Calculated properties

## o-Hf₀.₅Zr₀.₅O₂ (Pca2_1) anion-doped with S on 1.56% of the anion sublattice, fully relaxed, single Hf₁₆Zr₁₆O₆₃S SQS
r2SCAN+rVV10 results
average Z*_Born(Hf): 5.24 e
average Z*_Born(Zr): 5.34 e
average Z*_Born(O): -2.66 e
average Z*_Born(S): -1.87 e

## N-doped Pca2₁ HfO₂ with N substituting on 3.12% of the anion sublattice and compensating O vacancies on 1.56% of O sites, (001)-oriented film, -2% biaxial strain, Hf₃₂O₆₁N₂ supercell
r2SCAN+rVV10 results
average Z*_Born(Hf): 5.17 e
average Z*_Born(O): -2.61 e
average Z*_Born(N): -3.07 e